crystal; system; method; Ir-O distance at the transition state (a bond that the reaction forms) [Å]; Ir-O distance at the transition state (a bond that the reaction breaks, shorter of two) [Å]; Ir-O distance at the transition state (a bond that the reaction breaks, longer of two) [Å]; lower bound on the transition state's imaginary frequency [cm-1]
Ir(111) with 1.0 O/nm² on the terrace; etch step *IrO2 + *O → IrO3(g) (the Ir is an adatom, and takes O from the terrace), in-plane supercell area: 1.02 nm2; r2SCAN+rVV10; 2.23; 2.02; 2.47; 223